| formula | space group | case | functional | remark | result |
|---|---|---|---|---|---|
| Ag5Zr | P4/mmm, No. 123 | - | PET-MAD-S 1.6 (machine-learned potential) | - | elastic constant C44 55.32 GPa; Poisson's ratio (Hill average) 0.350; longitudinal speed of sound in a polycrystal 3.700 km/s; transverse speed of sound in a polycrystal 1.778 km/s; elastic Debye temperature 225.8 K |
| Rb2CaZn2Se4 | C2/m | (010) surface, 4.1 Å film | DFT-HSE06 | - | calculated band gap 3.13 eV |
| KNaMg2P2 | P4mm | - | DFT-HSE06 | - | calculated widest gap near the Fermi level 2.193 eV; calculated gap between filled and empty levels 2.193 eV |
| Co6Fe2NiY3 | C2/m, No. 12 | neutral antisite yttrium on the cobalt sublattice, 36-atom cell, chemical potentials of the pure elements | SevenNet-0 (machine-learned potential) | - | formation energy 1.92 eV |
| HfMn2O6Sn | R3, No. 146 | gallium-on-manganese substitution (6-fold site), 1/8 substitution | DFT-r2SCAN | - | lattice constant a 5.365 Å; lattice constant c 14.29 Å; mean distance from the doped site to its 6 nearest neighbours 2.045 Å; change in volume per atom 0.180 % |
| N6NbTiW4 | Pmm2, No. 25 | sulfur-on-nitrogen substitution (site 1 of 4), 1/12 substitution | v2-sregTM | - | density of states within about 0.4 eV of the Fermi level 0.436 states/eV per atom |
| MgAgBi | F-43m | (110) surface, 7.0 Å film | DFT-r2SCAN | - | work function 4.12 eV |
| CaCu2In | Pmma, No. 51 | neutral oxygen in an interstitial position, supercell of 32 atoms | DFT-PBEsol | - | density of states within about 0.4 eV of the Fermi level 0.389 states/eV per atom |
| FeNb2S5Te | Cm, No. 8 | - | rVV10 | - | formation energy -0.80 eV per atom |
| AlCu2Ga2NiSc2Zr | Amm2, No. 38 | - | DFT-r2SCAN | - | volume 16.1 Å³ per atom |
| Br6CsSbSr | P312, No. 149 | (11-20) slab, slab thickness = 15.2 Å | HSE12 | doubtful: the cells may differ in a second way, such as a distortion that only some of them made, so their differences needn't come from the stated change | calculated band gap 3.76 eV |
| Ge4S2SnTe3 | R3m, No. 160 | (11-20) slab, slab thickness = 4.1 Å | DFT-r2SCAN | - | calculated smallest direct gap 1.155 eV |